We ran r2SCAN on Sn(SO3)2 (space group P21/c) and found that its wavenumber of the highest-lying longitudinal polar phonon is 1048 cm^-1.
As measured, Cd0.2Zn0.8Te (alloy, F-43m) has a zone-centre LO phonon of 201 cm⁻¹ (single crystal, 293 K, main mode of mixed crystal, IR reflectivity). When trigonal ordered Cd0.2Zn0.8Te (space group P3m1, No. 156) is calculated with r2SCAN and r2SCAN+rVV10, the wavenumber of the highest-lying longitudinal polar phonon is 205 cm^-1.